Simulation summary

crystal & system & method & remark & result \\
\hline
clean (001) surface of C54-type TiSi$_{2}$ & reaction MoCl5 → MoCl4* + Cl* at a full inhibitor layer of bis(dimethylamino)dimethylsilane (bound by SiMe2(NMe2)2 → SiC4H12N* + C2H6N*; 1.3 per nm²), less one molecule per cell,, 1.57 nm² cell, gas at 10 Pa & transition-state theory on rev-vdW-DF2//r²SCAN+rVV10 & not checked against measurements; its electronic state is in doubt; the slab has a lower form; with estimated vibrations & Arrhenius activation energy of the surface reaction starting from the adsorbed state at 400 °C 0.16 eV; log10 of the rate constant from the adsorbed state in s⁻¹ at 400 °C 12.0; common logarithm of the rate coefficient for the reverse process (per second) at 400 °C 9.2; lg(r$_{f}$ / s⁻¹) per site, reverse reaction excluded, T = 400 °C 4.1 \\
clean TiN(100) & reaction Ru(tmm)(CO)3 → Ru(tmm)(CO)2* + CO* (Ru(tmm)(CO)3 = tricarbonyl(trimethylenemethane)ruthenium) at a full inhibitor layer of octylphosphonic acid (bound by OctPO3H2 → PC8H18O3* + ½ H2; 5.0 per nm²), less one molecule per cell,, 1.78 nm² cell, gas at 10 Pa & transition-state theory on optB88-vdW//r²SCAN+rVV10 & not checked against measurements; from a constrained structure, not a true saddle; its electronic state is in doubt; with estimated vibrations & Arrhenius activation energy of the surface reaction starting from the adsorbed state at 250 °C 3.46 eV; log10 of the rate constant from the adsorbed state in s⁻¹ at 250 °C -22.0 \\
clean W(110) surface & reaction HfCpCl3 → Hf(C5H5)Cl2* + Cl* (HfCpCl3 = trichloro(cyclopentadienyl)hafnium) at a full inhibitor layer of aniline (bound by aniline → C6H6N* + ½ H2; 2.7 per nm²), 1.48 nm² cell, gas at 10 Pa & transition-state theory on rev-vdW-DF2//r²SCAN+rVV10 & not checked against measurements; from a constrained structure, not a true saddle; the top may be a constrained point on the way into the layer; with estimated vibrations & Arrhenius activation energy of the surface reaction starting from the adsorbed state at 250 °C 0.18 eV; log10 of the rate constant from the adsorbed state in s⁻¹ at 250 °C 10.5; common logarithm of the rate coefficient for the reverse process (per second) at 250 °C 11.0; lg(r$_{f}$ / s⁻¹) per site, reverse reaction excluded, T = 250 °C 2.1 \\
wurtzite CoO(0001) with 5.7 bridging OH per nm² (a model of cobalt's native oxide) & reaction O-H* + Hf(NMe2)4 → O-Hf(NMe2)3* + HNMe2 (Hf(NMe2)4 = tetrakis(dimethylamido)hafnium) at a full inhibitor layer of (dimethylamino)trimethylsilane (bound by SiMe3(NMe2) + H* → SiC3H9* + C2H7N; 2.8 per nm²), less one molecule per cell,, 1.40 nm² cell, gas at 10 Pa & transition-state theory on r²SCAN+rVV10 & not checked against measurements; with estimated vibrations & Arrhenius activation energy of the surface reaction starting from the adsorbed state at 250 °C 0.13 eV; log10(ν / s⁻¹) of the reaction out of the adsorbed state at 250 °C 13.1; log10 of the rate constant from the adsorbed state in s⁻¹ at 250 °C 11.9; common logarithm of the rate coefficient for the reverse process (per second) at 250 °C 5.5; decadic logarithm of the reaction probability per incident molecule at 250 °C -5.2 \\
amorphous WO3 with 4.1 OH per nm² (a model of tungsten's native oxide), carrying the product of O-H* + Mo(NtBu)2(NMe2)2 → O-Mo(NtBu)2(NMe2)* + HNMe2 & reaction Mo(NtBu)2(NMe2)* + H2 → MoH(NtBu)2* + HNMe2, 1.46 nm² cell, gas at 10 Pa & transition-state theory on optB88-vdW//r²SCAN+rVV10 & not checked against measurements; one patch of a glass that a learned potential made; the precursor's own reaction is doubtful & Arrhenius activation energy of the surface reaction starting from the adsorbed state at 250 °C 1.40 eV; log10 of the rate constant from the adsorbed state in s⁻¹ at 250 °C -2.6; common logarithm of the rate coefficient for the reverse process (per second) at 250 °C 1.9; Arrhenius desorption energy E$_{des}$ of the gaseous product, T = 250 °C 0.68 eV; lg(k$_{des}$/s⁻¹) for gaseous product desorption, T = 250 °C 11.0; decadic logarithm of the reaction probability per incident molecule at 250 °C -15.4 \\
OH-terminated amorphous SiO$_{2}$ (4.1 OH nm⁻²) & reaction O-H* + Hf(NMe2)4 → O-Hf(NMe2)3* + HNMe2 (Hf(NMe2)4 = tetrakis(dimethylamido)hafnium) at a full inhibitor layer of (dimethylamino)dimethyl(octyl)silane (bound by SiMe2(nOct)(NMe2) + H* → SiC10H23* + C2H7N; 2.8 per nm²), 1.45 nm² cell, gas at 10 Pa & transition-state theory on rev-vdW-DF2//r²SCAN+rVV10 & not checked against measurements; a higher saddle may lie on the way; an unconfirmed saddle; one patch of a glass that a learned potential made; the slab has a lower form; with estimated vibrations & Arrhenius activation energy of the surface reaction starting from the adsorbed state at 250 °C 2.99 eV; log10 of the rate constant from the adsorbed state in s⁻¹ at 250 °C -18.9; decadic logarithm of the reaction probability per incident molecule at 250 °C -30.6 \\
a-Al$_{2}$O$_{3}$ (7.2 OH/nm²) bearing O-Ru(C$_{6}$H$_{6}$)(chd·H)* formed by O-H* + Ru(C$_{6}$H$_{6}$)(chd) → O-Ru(C$_{6}$H$_{6}$)(chd·H)* & reaction Ru(C6H6)(chd·H)* + H2 → Ru(chd·H)(H2)* + C6H6 (with the co-reactant's H-H bond parted), 1.11 nm² cell, gas at 10 Pa & transition-state theory on rev-vdW-DF2//r²SCAN+rVV10 & not checked against measurements; a higher saddle may lie on the way; a lower path may exist; one patch of a glass that a learned potential made; the slab has a lower form; with estimated vibrations & Arrhenius activation energy of the surface reaction starting from the adsorbed state at 250 °C 1.01 eV; log10 of the rate constant from the adsorbed state in s⁻¹ at 250 °C 2.3; decadic logarithm of the reaction probability per incident molecule at 250 °C -10.6 \\
Si(110), with one H on each top Si atom & reaction Si-H* + Hf(NEtMe)4 → Si-Hf(NEtMe)3* + HNEtMe (Hf(NEtMe)4 = tetrakis(ethylmethylamido)hafnium), 1.25 nm² cell, gas at 10 Pa & transition-state theory on r²SCAN+rVV10 & this method missed its lab check on sticking probabilities; a higher saddle may lie on the way; crowded by its periodic images & Arrhenius activation energy of the surface reaction starting from the adsorbed state at 250 °C 0.72 eV; log10(ν / s⁻¹) of the reaction out of the adsorbed state at 250 °C 12.3; log10 of the rate constant from the adsorbed state in s⁻¹ at 250 °C 5.3 \\
clean Ru(0001) surface & reaction C4H7O2* + H2O → nPrCOOH + OH* at a full inhibitor layer of butanoic acid (bound by nPrCOOH → C4H7O2* + ½ H2; 6.3 per nm²), 1.57 nm² cell, gas at 10 Pa & transition-state theory on r²SCAN+rVV10 & this method missed its lab check on layers' densities and losses; includes a rearrangement of the surface; the saddle may be that of another motion & Arrhenius activation energy of the surface reaction starting from the adsorbed state at 250 °C 1.12 eV; log10(ν / s⁻¹) of the reaction out of the adsorbed state at 250 °C 13.2; log10 of the rate constant from the adsorbed state in s⁻¹ at 250 °C 2.4 \\
amorphous HfO2 with 6.7 OH per nm² & reaction [C6H6N]* + Hf(OiPr)4 → OiPr* + [C6H6N]Hf(OiPr)3 (Hf(OiPr)4 = tetraisopropoxohafnium) at a full inhibitor layer of aniline (bound by aniline + OH* → C6H6N* + H2O; 4.2 per nm²), less one molecule per cell,, 1.19 nm² cell, gas at 10 Pa & transition-state theory on r²SCAN+rVV10 & not checked against measurements; crowded by its periodic images; from a constrained structure, not a true saddle; one patch of a glass that a learned potential made; with estimated vibrations & Arrhenius activation energy of the surface reaction starting from the adsorbed state at 250 °C 0.55 eV; log10(ν / s⁻¹) of the reaction out of the adsorbed state at 250 °C 9.1; log10 of the rate constant from the adsorbed state in s⁻¹ at 250 °C 3.8 \\
Mo(110)-(2×1)-O (0.5 ML, threefold hollow sites) & reaction Ru(tmm)(CO)3 → RuC6H6O2* + CO* (Ru(tmm)(CO)3 = tricarbonyl(trimethylenemethane)ruthenium) at a full inhibitor layer of aniline (bound by aniline → C6H6N* + ½ H2; 3.9 per nm²), 1.82 nm² cell, gas at 10 Pa & transition-state theory on r²SCAN+rVV10 & not checked against measurements; a higher saddle may lie on the way; from a constrained structure, not a true saddle; the inhibitors move aside, over an unknown barrier; with estimated vibrations & Arrhenius activation energy of the surface reaction starting from the adsorbed state at 250 °C 3.03 eV; log10 of the rate constant from the adsorbed state in s⁻¹ at 250 °C -16.7; common logarithm of the rate coefficient for the reverse process (per second) at 250 °C 4.7; lg(r$_{f}$ / s⁻¹) per site, reverse reaction excluded, T = 250 °C -26.7 \\
clean TiC(100) & reaction Ru(tmm)(CO)3 → Ru(tmm)(CO)2* + CO* (Ru(tmm)(CO)3 = tricarbonyl(trimethylenemethane)ruthenium) at a full inhibitor layer of butanethiol (bound by BuSH → C4H9S* + H*; 2.5 per nm²), 1.21 nm² cell, gas at 10 Pa & transition-state theory on optB88-vdW//r²SCAN+rVV10 & not checked against measurements; an unconfirmed saddle; with estimated vibrations & Arrhenius activation energy of the surface reaction starting from the adsorbed state at 250 °C 0.73 eV; log10 of the rate constant from the adsorbed state in s⁻¹ at 250 °C 3.7; common logarithm of the rate coefficient for the reverse process (per second) at 250 °C 6.8; lg(r$_{f}$ / s⁻¹) per site, reverse reaction excluded, T = 250 °C -3.1 \\
β-Si$_{3}$N$_{4}$(0001) slab with coverages of 6.0 nm⁻² for Si-H and 6.0 nm⁻² for NH & reaction N-H* + Hf(NMe2)4 → N-Hf(NMe2)3* + HNMe2 (Hf(NMe2)4 = tetrakis(dimethylamido)hafnium), 1.50 nm² cell, gas at 10 Pa & transition-state theory on HSE06-D3(BJ)//r²SCAN+rVV10 & r2SCAN+rVV10 missed its lab check on sticking probabilities & Arrhenius activation energy of the surface reaction starting from the adsorbed state at 250 °C 1.01 eV; log10 of the rate constant from the adsorbed state in s⁻¹ at 250 °C 0.3; common logarithm of the rate coefficient for the reverse process (per second) at 250 °C 12.0; decadic logarithm of the reaction probability per incident molecule at 250 °C -12.1 \\
clean Pt(111) surface & reaction MoO2Cl2 → MoO2Cl* + Cl* at a full inhibitor layer of pyridine (bound by pyridine → C5H4N* + ½ H2; 4.2 per nm²), 1.67 nm² cell, gas at 10 Pa & transition-state theory on optB88-vdW//r²SCAN+rVV10 & not checked against measurements; from a constrained structure, not a true saddle; the adsorbed precursor is ionized, so this holds only at about one per cell; the inhibitors move aside, over an unknown barrier; the top may be a constrained point on the way into the layer; with estimated vibrations & Arrhenius activation energy of the surface reaction starting from the adsorbed state at 400 °C 0.94 eV; log10 of the rate constant from the adsorbed state in s⁻¹ at 400 °C 5.6; lg(r$_{f}$ / s⁻¹) per site, reverse reaction excluded, T = 400 °C 0.0 \\
clean Cu(111) surface & reaction C2F3O2* + H2O → CF3COOH + OH* at a full inhibitor layer of CF3COOH (bound by CF3COOH → C2O2F3* + ½ H2; 6.1 per nm²), 1.48 nm² cell, gas at 10 Pa & transition-state theory on rev-vdW-DF2//r²SCAN+rVV10 & r2SCAN+rVV10 missed its lab check on layers' densities and losses; includes a rearrangement of the surface & Arrhenius activation energy of the surface reaction starting from the adsorbed state at 250 °C 0.69 eV; log10 of the rate constant from the adsorbed state in s⁻¹ at 250 °C 6.5 \\
bare Co(0001) & reaction Mo(cht)(CO)3 → Mo(cht)(CO)2* + CO* (Mo(cht)(CO)3 = tricarbonyl(cycloheptatriene)molybdenum), 0.84 nm² cell, gas at 10 Pa & transition-state theory on rev-vdW-DF2//r²SCAN+rVV10 & this method missed its lab check on sticking probabilities & Arrhenius activation energy of the surface reaction starting from the adsorbed state at 250 °C 0.23 eV; log10 of the rate constant from the adsorbed state in s⁻¹ at 250 °C 10.8; common logarithm of the rate coefficient for the reverse process (per second) at 250 °C 3.5; decadic logarithm of the reaction probability per incident molecule at 250 °C 0.0 \\